Simulation summary

| Crystal | System | Method | Remark | Mean radius R1 of the first coordination shell of Mo [Å] | Minimum nearest-neighbour distance of Mo [Å] | Longest Mo nearest-neighbor bond length [Å] | Mo off-center displacement [Å] | Magnetic moment per impurity atom [μ_B] | Mean radius R1 of the replaced atom's first coordination shell in the dopant-free host [Å] |
|---|---|---|---|---|---|---|---|---|---|
| MgZnO2 (space group 26, Pmc2₁) with an Mo concentration of 6.6×10²⁰ cm⁻³ on Mg sites (3.12% of them) | ordered alloy, periodic array of neutral dopants, at the undoped r2SCAN lattice, site symmetry 1 | DFT (r2SCAN) | not checked against measurements; another form is close in energy, and other methods may prefer it | 2.051 | 1.993 | 2.093 | 0.39 | 3 | 1.964 |